Computed values

We ran r2SCAN on Cu6V2S4TeSe3 [Cm, No. 8] and found that its lattice constant a is 13.31 Å, its lattice constant b is 7.974 Å, its lattice constant c is 7.651 Å, its density is 4.819 g/cm³, its mean distance to the nearest neighbour is 2.279 Å and its β of the conventional cell is 124.1 °.
We ran PBEsol on CaTiGe2O7 [C2, No. 5] (-1% equibiaxial strain in (001)) and found that its calculated smallest direct gap is 3.272 eV.
When PbHfSiO5 [C2/c] (+1.5% biaxial strain in the (100) plane) is calculated with PBEsol, the volume is 14 Å³ per atom.
We ran PBEsol on In2Al4N3As3 [Cm, No. 8] and found that its density of states within about 0.4 eV of the Fermi level is 0.145 states/eV per atom.
When Pt2Al3 [P-3m1, No. 164] (uniaxial strain ∥ [0001]: +2.4%) is calculated with r2SCAN (remark: without LO-TO splitting), the top optical phonon is 336 cm⁻¹.
We ran LDA on Ge3SnSSe3 [Cm, No. 8] (remark: doubtful: the gap is so narrow that the bands may be crossed or inverted) and found that its calculated smallest direct gap is 0.141 eV.
We ran Stillinger-Weber (force field) on Hg2Cd3Se4Te [Imm2, No. 44] and found that its volume is 29 Å³ per atom.
When HfSi [Cmmm, No. 65] is calculated with LAK, the energy of formation is -0.3 eV per atom. In the lab, HfSi (Pnma) shows a formation enthalpy of -142 kJ/mol (298 K).
We ran WC on Ti9O17 [P-1] (+1% biaxial strain in the (010) plane) and found that its density of states within about 0.4 eV of the Fermi level is 0.523 states/eV per atom.
We ran PBEsol on AuAg4CuSn4 [Pm] (+0.5% biaxial strain in the (100) plane) and found that its lattice constant a is 5.873 Å, its lattice constant b is 4.646 Å, its lattice constant c is 7.636 Å, its density is 9.356 g/cm³, its mean distance to the nearest neighbour is 2.765 Å and its shortest distance from Ag to its first shell of neighbours is 2.679 Å.
When Ti2TaMo5 [I4/mmm] is calculated with r2SCAN, the volume is 16 Å³ per atom.
When Sc2SbSe [R-3m, No. 166] is calculated with BLYP (remark: doubtful: it includes the strain energy of another functional's geometry), the energy of formation is -1.2 eV per atom.